r2SCAN+rVV10 gives the band of the bend of OH bonded to Si (the 2nd highest in wavenumber of 3 such; one mode per cell) at the reacting site after the step O-H* + O-MoOCl3* → (O)2MoOCl2* + HCl (earlier: MoOCl4 binds at O-H and loses Cl as HCl) on amorphous SiO2 surface carrying 4.1 × 10¹⁴ OH/cm² (cell area 1.5 nm²) (remark: not checked against measurements; one small patch, and a learned potential made the glass; the product may have lower forms) an infrared intensity (per cell, field normal to the surface) of 69 km/mol.

GGA-PBEsol gives the band of the bend of CH bonded to two C and Co (the 5th highest in wavenumber of 6 such; 2 modes per cell) at the reacting site after the step CoCp(CO)2 → Co(C5H5)(CO)* + CO* on pristine Rh(111) (cell area 1.0 nm²) (remark: such values missed their lab check in r2SCAN+rVV10; the product may have lower forms) a harmonic wavenumber (intensity-weighted mean) of 895 cm-1.

ωB97M-V/SMD//B3LYP-D4 with 12 explicit outer waters predicts that the aqueous equilibrium [Ge(OH)6]²⁻ + C2H4O3 ⇌ [Ge(C2H2O3)(OH)4]²⁻ + 2 H2O (ligand, in any protonation state: glycolate) (remark: not checked against measurements, and ωB97M-V/SMD's mean absolute error on binding constants is 2.5 log units) has a log10 of the equilibrium constant at 25 °C of 11.8 and a standard Gibbs energy of reaction at 25 °C of -67.6 kJ/mol.

r2SCAN meta-GGA predicts that an O atom (bonded to 1 Ga and 3 Zn; 2.88 Å from the defect) at an O vacancy with one H 3.2 Å away (charge -1; as H on metal; the missing O was bonded to 1 In, 1 Ga and 2 Zn; the metals nearest to the vacant site are Ga at 1.5 Å, In at 1.9 Å, Zn at 2.2 Å, In at 3.0 Å and In at 3.6 Å) in amorphous In-Ga-Zn oxide (In:Ga:Zn = 2:1:2) (remark: such values missed their lab check; a learned potential made the glass; metals trap two of the electrons, and in HSE06 such forms are almost never as stable as charge +1) has a quadrupole coupling C_Q of ¹⁷O of -2.78 MHz and a field-gradient asymmetry η of 0.81.

PBEsol on rescaled r2SCAN geometries predicts that interstitial B in Ni2Si (space group Pnma) (under 1 bar each of B2H6 and H2, if no compound forms) (remark: not checked against measurements) has a log10 of the solubility in B atoms per host atom (100 °C) of -21.2, a log10 of the solubility in B atoms per host atom (400 °C) of -9.6 and a log10 of the solubility in B atoms per host atom (800 °C) of -4.0.

PBE0-D3(BJ)//ωB97X-D3(BJ) gives the gas-phase oxidative addition of SiH2Cl2 to Mo(CH2CHCHCH2)2 to form Mo(CH2CHCHCH2)2(SiH2Cl)Cl (remark: the same calculation in ωB97M-V missed its lab check on activation energies; a lower saddle may exist) an activation enthalpy at 298 K (from separated reactants, triplet path) of -13.4 kJ/mol.

ωB97M-V/SMD//B3LYP-D4 gives the aqueous cleavage of the W-N bond of WO2(OH)-NHWO2OH (a cluster model of the oxidised surface of a nitride of W) by water (3 further explicit waters, in pure water, hydrolysis) (remark: this method missed its lab check; the metal has fewer neighbors than in many solids, so may react far more easily than its film; the metal may hold too few waters; ωB97M-V's barriers on metals are below measured ones; forms with a further bridge, which can be much lower, were left out) a gas-phase electronic part of the Gibbs energy barrier at 25 °C of 17.3 kJ/mol, a continuum solvation part of the Gibbs energy barrier at 25 °C of 15.7 kJ/mol, a zero-point part of the Gibbs energy barrier at 25 °C of -6.2 kJ/mol, a thermal enthalpy part of the Gibbs energy barrier at 25 °C of -0.3 kJ/mol and an entropic (-TΔS) part of the Gibbs energy barrier at 25 °C of 0.5 kJ/mol.

HSE06 hybrid DFT predicts that a missing O atom adjacent to a Ca-for-Ga substitution (v_O–Ca_Ga) in monoclinic gallia (charge 0, spin 1/2, on the O site with 3 Ga at a mean 1.91 Å and the Ga site with 6 O at a mean 2.00 Å, about C1 symmetry, nucleus: O with 4 Ga at 1.86 to 2.07 Å, 1.86 Å from the atom with the most spin) (remark: this charge is never the stable one) has a net p spin on the atom (in its PAW sphere) of 0.034 electrons.

r2SCAN meta-GGA gives an In atom (bonded to 4 O; to 6 O without the defect; 2.31 Å from the defect) at an O vacancy with one H 3.2 Å away (charge -1; as H on metal; the missing O was bonded to 3 In and 1 Ga; the metals nearest to the vacant site are Zn at 1.4 Å, In at 1.8 Å, In at 2.3 Å, Ga at 3.0 Å and Ga at 3.5 Å) in amorphous InGaZnO4 with a low mass density of 5.53 g cm⁻³ (remark: not checked against measurements; a learned potential made the glass; metals trap two of the electrons, and in HSE06 such forms are almost never as stable as charge +1; includes a lasting rearrangement of the glass; without the cell's charged background, about 0.2 eV higher per unit of positive charge; with the core hole its sign may differ) an initial-state In 1s binding-energy shift (relative to its element's mean in the defect-free film) of 0.50 eV and an initial-state In 1s binding-energy shift (relative to the same atom without the defect) of 0.53 eV.

r2SCAN+rVV10 gives one Sr atom on free-standing single-layer 1H-MoS2 with a lone substitutional Re on one Mo position (at the relaxed adatom position) (remark: this method missed its lab check) a distance from the sheet's mid-plane of 3.52 Å.

optB86b-vdW on r2SCAN geometries gives dissolved Na in TaN (space group P-6m2) (rich limits set by the pure elements or spontaneous vacancies, ignoring other compounds) (remark: the same calculation in r2SCAN missed its lab check; a structure wasn't relaxed in its final electronic state; this route is in doubt) an equilibrium activation energy of diffusion by Ta vacancies, from its most stable site (Ta-rich) of 5.82 eV and an equilibrium activation energy of diffusion by Ta vacancies, from its most stable site (N-rich) of 3.15 eV.

ωB97M-V/C-PCM//B3LYP-D4 predicts that Ga–P bond cleavage in Ga(OH)2(H2O)-PH2 (a cluster model of GaP) by H3PO4 in aqueous solution (3 additional explicit H₂O, etchant at 1 mol L⁻¹, path starting with binding of the new group at the metal center) (remark: this method missed its lab check; the metal has fewer neighbors than in many solids, so may react far more easily than its film; the metal may hold too few waters; ωB97M-V's barriers on metals are below measured ones) has a Gibbs energy barrier at 25 °C (largest rise from the reactants or any minimum reached first) of 72.7 kJ/mol and a log10 of the Eyring rate per bond in s⁻¹ (25 °C, 1 mol/L of etchant) of 0.1.